| compound | space group | system | theory | mean distance from H to 2 Hf neighbours (for the defect's H) [Å] | net spin moment [μB] |
|---|---|---|---|---|---|
| HfO2 | Pca21 | Ti on Hf's site next to interstitial H, charge -3, C1 symmetry | DFT-r2SCAN | 1.953 | 2 |